DFT results

Q: What does LAK on r²SCAN geometries give for an O vacancy (charge +1; the missing O was bonded to 2 In, 1 Ga and 1 Zn; nearest metals Zn at 2.2 Å, In at 2.3 Å, In at 2.3 Å, Ga at 2.5 Å and Zn at 3.3 Å) in InGaZnO$_{4}$ in the amorphous phase (remark: not checked against measurements; a learned potential made the glass; the structure isn't a minimum in HSE06; it may ionize in a larger cell; this form is never the stable one in HSE06)?
A: The second-moment width √M$_{2}$ of the full In, Ga and H ESR hyperfine envelope is 491.8 mT, the rms EPR linewidth ΔB$_{rms}$ (whole pattern, In, Ga and H hyperfine structure, top-contributing nucleus left out) is 14.4 mT and the PR_spin (fraction of cell, ≈170 atoms) is 0.039.